DFT results

formula & space group & system & theory & remark & highest optical phonon frequency at Γ [1/cm] \\
\hline
AgAuNi2 & Fm-3m, cubic & lattice parameters set to Ni2AuSn values & hybrid DFT (HSE06) & doubtful: the run may have ended in a false, metastable or unconverged electronic or spin state; without LO-TO splitting & 229 \\
Be2SnGeP4 & I-4 & - & DFT (PBEsol) & without LO-TO splitting & 617 \\
Al3In3NP5 & P3m1, trigonal & pressurized to 1.5 GPa & GFN1-xTB (tight binding) & without LO-TO splitting & 445 \\
Cu2Pt & Fm-3m, cubic & - & hybrid DFT (HSE06) & without LO-TO splitting & 189 \\